{"formula": "InGaN2", "sg": "No. 123", "xc": "DFT (PBE)", "average volume per atom [Å3/atom]": 11.8}
{"formula": "CrVS4", "sg": "No. 187", "case": "(0001) in-plane biaxial strain of -1.5%", "xc": "rev-vdW-DF2", "net spin moment [μB per atom]": 0.06}
{"formula": "GeSi4C5", "sg": "No. 160", "xc": "PET-MAD-S 1.6 (machine-learned potential)", "incompressibility [GPa]": 202}
{"formula": "BaCaSn2O6", "sg": "Amm2", "xc": "DFT (PBEsol)", "conduction-band effective mass [mₑ]": 0.20}